Calculated properties

MgH2F4(02-21) surface in R-3, #148 was studied in r2SCAN+rVV10, where its ionization potential equals 9.96 eV.
TlLaTe2 in R-3m, #166 was studied in r2SCAN+rVV10, where its volume per atom equals 37.5 Å3/atom.
Within our DFT code (r2SCAN), germanium–silicon containing 25% silicon and 10^19.4 gallium atoms/cm³, annealed at 650 °C following growth at 850 °C in a hydrogen ambient of 10^−1.5 bar (remark: in holes, at the solubility limit) is found to have a doping limit in cm⁻³ (log10) of 20.83.
Within VASP (PBE), 60 nm of Ge with 6×10¹⁹ cm⁻³ P on 1×10¹⁸ cm⁻³ Ga, after 10000 s at 630 °C is found to have an electrically active surface concentration of 4.71 10¹⁹ cm⁻³.